First-principles data

Compound & Space group & Method & Result \\
\hline
hcp Er & - & r²SCAN & states at the Fermi level per eV per atom of its element (Er 5d) 0.76 \\
Ga$_2$CrTe$_4$ & P$\bar{3}$m1 & r²SCAN+SOC & magnetic anisotropy constant 0.78 MJ/m³; magnetic anisotropy energy 1.0 meV per magnetic atom; magnetic anisotropy field 9.3 T; magnetic hardness parameter 4.70; bound on the energy product 9 kJ/m³; spin magnetisation 0.21 T \\